We ran RPA@r2SCAN on D1a MoNi4 and found that its E_form is 0.0 eV/atom.

When monoclinic TaNb2Se6H3 (Cm) is calculated with r2SCAN+D3(BJ), the E_form is -0.9 eV/atom.